- LaGeAsO6 in P-6c2, temperature: 300: Boltzmann equation in PET-MAD, on a structure that the potential relaxed and DFT didn't share of the lattice thermal conductivity that is tunnelling between modes at 300 K by the Boltzmann equation in a learned potential 3.43 %, share of the heat-carrying phonons' scattering that is by four-phonon collisions at 300 K by the Boltzmann equation in a learned potential 4.4 %, free path beyond which half of the heat is carried at 300 K by the Boltzmann equation in a learned potential 32.7 nm, lattice thermal conductivity along a at 300 K by the Boltzmann equation in a learned potential 12.62 W/(m K), lattice thermal conductivity along b at 300 K by the Boltzmann equation in a learned potential 12.62 W/(m K), lattice thermal conductivity along c at 300 K by the Boltzmann equation in a learned potential 9.41 W/(m K)
- cubic Zn3WN4 in P-43m, no. 215: HSE06 net magnetic moment 0.0 μB/atom
- Hf2TiO6 in Pbcn: r2SCAN static dielectric constant 30
- monoclinic Pt2P2S3 in C2/c, no. 15: r2SCAN volume 20 Å³/atom
- monoclinic MnCrSe2 in C2/m, no. 12: r2SCAN calculated band gap 0.1 eV
- monoclinic tantalum trisulfide in P2_1/m, no. 11: r2SCAN+rVV10 net magnetic moment 0.0 μB/atom
- tetragonal Cu2Ag2Sn in P4/m, no. 83: r2SCAN+rVV10 plasma frequency along a 7.07 eV, plasma frequency along b 7.07 eV, plasma frequency along c 6.95 eV, highest plasma frequency of any direction 7.07 eV
- CsGd2CuS4 in Cmcm, (130) surface: r2SCAN+rVV10 surface energy 0.6 J/m2